r2SCAN+rVV10 run on pristine aluminum (111) substrate, surface Al atom (bonded to 7 Al, and to Cl and Ta of the adsorbate; 0.3 Å above the adsorbate-free surface's top heavy atom) beside the adsorbed product of the step TaCl5 → TaCl4* + Cl*, surface concentration Γ = 0.91 nm⁻² (remark: the product may have lower forms) finished: minimum bond distance r_min(Al–Al) = 2.80 Å, largest bond length d(Al–Al) = 3.01 Å, surface–adsorbate Al–Cl bond length = 2.37 Å, surface–adsorbate Al–Ta bond length = 3.01 Å